DFT results

Task: estimate the BEEF-vdW result for Cr2TiW2N5 (P3m1) (P3m1 order with 5% unlike pairs) (remark: doubtful: it includes the strain energy of another functional's geometry).
Answer: energy relative to the P3m1 order with 10% unlike pairs -18.17 meV/atom